DFT results

We ran rev-vdW-DF2//r²SCAN+rVV10 on HBr adsorbed on GaN(10-10) whose surface Ga and N atoms each bind a single F and a single H, respectively (coverage 1.01 per nm², intact) (remark: not checked against measurements) and found that its adsorption energy E_ads (negative = exothermic) is -0.40 eV.
When [TiO(C9H6NO)(OH)3]2- in aqueous media (distorted octahedral, singlet, ligand bound by 1 phenolic O and 1 ring N; ligand, in any protonation state: 8-hydroxyquinolinate) is calculated with B3LYP-D4/C-PCM with no outer waters, the highest harmonic frequency is 3816 cm-1.
When Ir on the Ti site (Ir_Ti) in rutile (titania) (charge +2, spin 3/2, about D2h symmetry, nucleus: O with 3 Ti at 1.93 to 2.00 Å, 3.5 Å from the atom with the most spin, mean of 4 alike) is calculated with r²SCAN on HSE06 geometries (remark: the sign means little, as η is near 1), the CQ(¹⁷O) is 1.16 MHz.
We ran TASK on r²SCAN geometries on InGaZnO4 (space group R3m) doped with 3.1×10²¹ cm⁻³ Br on 6.25% of the O sites (crystal with Ga and Zn in separate layers, periodic array of neutral dopants, site beside 1 Ga and 3 Zn, at the undoped r2SCAN lattice, site symmetry 3m, no spin-orbit coupling) (remark: the same calculation in HSE06 missed its lab check; the structure may be peculiar to so small a cell) and found that its optical band gap widening of the undoped host with the same number of electrons in the rigid-band model is 1.906 eV, its optical mass m_opt of the unperturbed host bands filled to the same electron concentration is 0.655 m_e and its unscreened intraband plasma energy ħω_p of the dopant-free host with the Fermi level rigidly shifted to the same electron density is 2.54 eV.
When the gas-phase reaction of Sn(N(CH3)2)4 with SiH4 to form Sn(N(CH3)2)3(SiH3) and HN(CH3)2 is calculated with ωB97X-D3(BJ), the entropy of reaction at 298 K and 1 bar is 48.7 J/(mol K) and the ΔZPVE from reactants to products is 10.4 kJ/mol.
When an O atom (bonded to 3 In and 1 Zn at 2.10 to 2.12 Å) in In-Zn-O in the amorphous phase (In:Zn at. ratio 5:1) (defect-free, quenched sample 4) is calculated with LAK on r²SCAN geometries (remark: such values missed their lab check; a learned potential made the glass), the ¹⁷O QCC (C_Q) is 2.79 MHz.
We ran r²SCAN + Landauer transport on Zn at the Σ5 (001) twist grain boundary in bcc Mo (substituting for Mo, 2.01 solute atoms per nm²) (remark: this method missed its lab check on pure metals' clean boundaries; may not be converged) and found that its added area-specific resistance vs. the undoped boundary is 0.060 fΩ m², its RA product is 1.18 fΩ m², its mean electron reflection probability is 59.3 % and its Landauer conductance divided by cross-sectional area is 0.5023 ×10¹⁵ S/m².
When orthorhombic Ca2CdPt2 in No. 71 is calculated with PBEsol (remark: not checked against measurements), the Sharvin conductance per unit area through the (111) plane is 0.568 ×10¹⁵ S/m² and the ballistic conductance per area, mean over all planes is 0.525 ×10¹⁵ S/m².